Computed values

r2SCAN+rVV10 run on pristine Rh(111), surface Rh atom (bonded to 9 Rh, and to N of the adsorbate; 0.2 Å above the adsorbate-free surface's top heavy atom) beside intact adsorbed NMe3, coverage 1.01 × 10¹⁴ cm⁻² finished: shortest Rh–Rh bond = 2.70 Å, length of the longest rhodium–rhodium bond = 2.76 Å, length of the Rh-N bond to the adsorbed species = 2.20 Å